We ran DFT-PBEsol on Al3BN3P [P3m1] (remark: without LO-TO splitting) and found that its highest zone-center phonon is 911 cm-1.
We ran DFT-PBEsol on CsMgBr3 (cesium magnesium bromide) [P63/mmc, no. 194] (remark: without LO-TO splitting) and found that its highest zone-center phonon is 329 cm-1.
When Rb2AuAgS2 [C2/m, no. 12] is calculated with DFT (r2SCAN) (remark: without LO-TO splitting), the highest zone-center phonon is 344 cm-1.
When Mo6Sn2O [Fm-3m, no. 225] is calculated with PET-OMat-S (machine-learned potential) (remark: without LO-TO splitting), the highest zone-center phonon is 346 cm-1.